DFT results

Calculations on O6RuSr2Zn (C2/m, no. 12) with r2SCAN yield a net magnetization of 0.20 Bohr magnetons per atom.
With r2SCAN, we obtain for Al2Co3V (P4/mmm, no. 123) a net magnetization of 0.38 Bohr magnetons per atom.
With HSE06, we obtain for Ag2InTi3 (P4/mmm, no. 123) (remark: doubtful) a net magnetization of 0.62 Bohr magnetons per atom.
With PBEsol, we obtain for MgVO3 (Cmcm) (-1% uniaxial strain along [001]) a net magnetization of 0.20 Bohr magnetons per atom.